First-principles data

Crystal; Symmetry; System; Theory; Surface energy σ [J/m2]
Fe2Se3S; P21; (012) surface, no spin; r²SCAN+rVV10; 1.41